First-principles data

K3Tl2InI6 in C2/m, #12 was studied in r²SCAN+rVV10, where its E_f equals -1.15 eV/atom. Within r²SCAN+rVV10, CaLuAuTe3 in P2_1/m, #11 is found to have an E_f of -1.27 eV/atom.